Computed values

| Formula | Symmetry | System | Theory | Remark | Result |
|---|---|---|---|---|---|
| monoclinic FePd2Ni | P2/m | - | r²SCAN | - | near-Fermi-level density of states (DOS, window half-width ≈ 0.2 eV) 0.724 states/eV per atom; mean magnitude of the group velocity on the Fermi surface 3.925 10⁵ m/s; spin polarization near E_F -63.89 %; maximum site-projected spin moment 3.275 μB |
| orthorhombic ScSi2 | Cmcm | - | rSCAN | - | near-Fermi-level density of states (DOS, window half-width ≈ 0.2 eV) 0.363 states/eV per atom |
| shandite-type Ni3In2Se2 | - | -0.5% axial strain in the [1-100] direction | PBEsol | - | near-Fermi-level density of states (DOS, window half-width ≈ 0.2 eV) 0.532 states/eV per atom; E(ε) − E(0) 0.121 meV atom⁻¹; tension-positive uniaxial stress -0.436 GPa |
| A15 V3Sn | - | -1.2% axial strain in the [111] direction | r2SCAN+SOC | - | near-Fermi-level density of states (DOS, window half-width ≈ 0.2 eV) 1.414 states/eV per atom; E(ε) − E(0) 0.356 meV atom⁻¹; tension-positive uniaxial stress -0.508 GPa |
| trigonal MoGeO2 | P3m1 | same cell size and shape as MoSnO2 | HSE06 | - | near-Fermi-level density of states (DOS, window half-width ≈ 0.2 eV) 0.348 states/eV per atom; mean magnitude of the group velocity on the Fermi surface 6.548 10⁵ m/s |
| Bi-IV | Cmce | -1% axial strain in the [010] direction | PBEsol+D3(BJ) | - | near-Fermi-level density of states (DOS, window half-width ≈ 0.2 eV) 0.547 states/eV per atom |
| Mo3Co3Pt2 | Pmm2 | - | PBEsol | - | near-Fermi-level density of states (DOS, window half-width ≈ 0.2 eV) 1.006 states/eV per atom; spin polarization near E_F -32.58 %; maximum site-projected spin moment 1.690 μB |
| tetragonal Rb2TlAlCl6 | P4/mmm | - | TPSS | - | near-Fermi-level density of states (DOS, window half-width ≈ 0.2 eV) 0.090 states/eV per atom |
| Pd4Ni3Sn2 | C2/m | - | vdW-DF-cx | - | near-Fermi-level density of states (DOS, window half-width ≈ 0.2 eV) 0.778 states/eV per atom |
| rhombohedral MnCr2PbSe6 | R3 | - | TM | - | near-Fermi-level density of states (DOS, window half-width ≈ 0.2 eV) 0.306 states/eV per atom; spin polarization near E_F 91.56 %; maximum site-projected spin moment 3.549 μB |
| tetragonal ordered Nb0.75Ta0.25Ru | P4/mmm | - | HSE06 | - | near-Fermi-level density of states (DOS, window half-width ≈ 0.2 eV) 0.666 states/eV per atom; Voigt–Reuss–Hill shear modulus 87.85 GPa; polycrystalline Young's modulus (Hill) 236.4 GPa; elastic stiffness coefficient c11 465.2 GPa; elastic stiffness coefficient c12 146.3 GPa; elastic stiffness coefficient c13 179.4 GPa |
| trigonal Mg2Y3Al | P-3m1 | same cell size and shape as Mg2Y3In | vdW-DF-cx | - | near-Fermi-level density of states (DOS, window half-width ≈ 0.2 eV) 0.984 states/eV per atom |
| tetragonal MgPd6Ga | P4/mmm | - | PBEsol | - | near-Fermi-level density of states (DOS, window half-width ≈ 0.2 eV) 0.982 states/eV per atom; Voigt–Reuss–Hill shear modulus 44.46 GPa; polycrystalline Young's modulus (Hill) 122.6 GPa; elastic stiffness coefficient c11 191.6 GPa; elastic stiffness coefficient c12 153.1 GPa; elastic stiffness coefficient c13 155.3 GPa |
| tetragonal Co4NiSi5 | P4/m | - | AM05 | - | near-Fermi-level density of states (DOS, window half-width ≈ 0.2 eV) 0.611 states/eV per atom; spin polarization near E_F -0.20 %; maximum site-projected spin moment 0.075 μB |
| cubic RhPt7 | Fm-3m | - | PBEsol | - | near-Fermi-level density of states (DOS, window half-width ≈ 0.2 eV) 1.870 states/eV per atom |
| orthorhombic ZrNiAs | Cmcm | ε_biax = +1.6% in the (001) plane | r2SCAN+D3(BJ) | - | near-Fermi-level density of states (DOS, window half-width ≈ 0.2 eV) 0.790 states/eV per atom; E(ε) − E(0) 5.083 meV atom⁻¹; mean in-plane stress σ_∥ (positive = tensile) 2.979 GPa |
| tetragonal VFeNi2 | P4/mmm | (001) biaxial strain, ε_∥ = +1%, ε_⊥ = 0 | BEEF-vdW | doubtful | near-Fermi-level density of states (DOS, window half-width ≈ 0.2 eV) 0.856 states/eV per atom; mean magnitude of the group velocity on the Fermi surface 1.975 10⁵ m/s; spin polarization near E_F -92.87 %; maximum site-projected spin moment 2.018 μB; E(ε) − E(0) 2.619 meV atom⁻¹; mean in-plane stress σ_∥ (positive = tensile) 3.566 GPa |
| cubic Ru2Si | Fm-3m | - | LDA (VWN) | - | near-Fermi-level density of states (DOS, window half-width ≈ 0.2 eV) 1.130 states/eV per atom; mean magnitude of the group velocity on the Fermi surface 4.965 10⁵ m/s |
| monoclinic ZrTaSnSe6 | Cm | - | optB86b-vdW | - | near-Fermi-level density of states (DOS, window half-width ≈ 0.2 eV) 0.259 states/eV per atom |
| monoclinic VPt2S4Te2 | C2/m | - | rev-vdW-DF2 | - | near-Fermi-level density of states (DOS, window half-width ≈ 0.2 eV) 0.443 states/eV per atom; maximum site-projected spin moment 1.289 μB |
| monoclinic W2S3 | P21/m | - | GFN1-xTB (tight binding) | - | near-Fermi-level density of states (DOS, window half-width ≈ 0.2 eV) 0.287 states/eV per atom |
| MnFe2Pt2Ni5 | P4/mmm | +1% uniaxial strain along [100] | PBEsol | - | near-Fermi-level density of states (DOS, window half-width ≈ 0.2 eV) 1.293 states/eV per atom; spin polarization near E_F -27.03 %; maximum site-projected spin moment 3.191 μB; E(ε) − E(0) 0.893 meV atom⁻¹; tension-positive uniaxial stress 2.282 GPa |
| HfTa | Pm-3m | -0.75% biaxial strain in the (001) plane | r²SCAN | - | near-Fermi-level density of states (DOS, window half-width ≈ 0.2 eV) 1.797 states/eV per atom; mean magnitude of the group velocity on the Fermi surface 4.354 10⁵ m/s; E(ε) − E(0) -2.100 meV atom⁻¹; mean in-plane stress σ_∥ (positive = tensile) 0.728 GPa |
| Ni2AuZn | P4/mmm | at 5 GPa | PBEsol | - | near-Fermi-level density of states (DOS, window half-width ≈ 0.2 eV) 0.949 states/eV per atom; mean magnitude of the group velocity on the Fermi surface 2.736 10⁵ m/s; spin polarization near E_F -38.82 %; maximum site-projected spin moment 0.233 μB |
| tetragonal La2Ir3RhGe4 | P-4m2 | 20 GPa | LDA | doubtful: the k-mesh, or the interpolation on it, may be too coarse | near-Fermi-level density of states (DOS, window half-width ≈ 0.2 eV) 0.539 states/eV per atom |
| trigonal CoAg4Cu3 | P3m1 | ε_biax = +1.5% in the (10-10) plane | r²SCAN | - | near-Fermi-level density of states (DOS, window half-width ≈ 0.2 eV) 0.380 states/eV per atom; spin polarization near E_F -27.75 %; maximum site-projected spin moment 2.072 μB; E(ε) − E(0) 2.527 meV atom⁻¹; mean in-plane stress σ_∥ (positive = tensile) 2.253 GPa |
| orthorhombic NbAg2 | Immm | same cell size and shape as NbPt2 | HSE06 | - | near-Fermi-level density of states (DOS, window half-width ≈ 0.2 eV) 0.430 states/eV per atom; mean magnitude of the group velocity on the Fermi surface 4.845 10⁵ m/s; Voigt–Reuss–Hill shear modulus 63.11 GPa; polycrystalline Young's modulus (Hill) 173.0 GPa; Voigt-Reuss-Hill Poisson ratio ν_VRH 0.371; polycrystalline longitudinal elastic wave velocity v_l 5.301 km/s |
| tetragonal Cu5Zn4In | P4/mmm | - | r²SCAN | - | near-Fermi-level density of states (DOS, window half-width ≈ 0.2 eV) 0.220 states/eV per atom |
| trigonal Hf5NbC3 | P31m | - | HSE06 | - | near-Fermi-level density of states (DOS, window half-width ≈ 0.2 eV) 0.549 states/eV per atom |
| MnFe2Sn3 | Cmmm | - | LAK | - | near-Fermi-level density of states (DOS, window half-width ≈ 0.2 eV) 0.529 states/eV per atom; spin polarization near E_F -16.63 %; maximum site-projected spin moment 3.397 μB |
| monoclinic Sc4SbTe4 | C2/m | uniaxial ε_[001] = +2%, ε_⊥ = 0 | HISS | - | near-Fermi-level density of states (DOS, window half-width ≈ 0.2 eV) 0.256 states/eV per atom; E(ε) − E(0) 2.661 meV atom⁻¹; tension-positive uniaxial stress 1.496 GPa |
| orthorhombic CuAuAgIn | Pmm2 | - | r²SCAN | - | near-Fermi-level density of states (DOS, window half-width ≈ 0.2 eV) 0.303 states/eV per atom |